Computed values

BaMg$_5$Sb$_4$ [R3m, no. 160] by HSEsol → computed least direct gap 1.01 eV, computed band gap with spin-orbit coupling 0.42 eV, density 4.07 g/cm³, energy above competing phases 36 meV/atom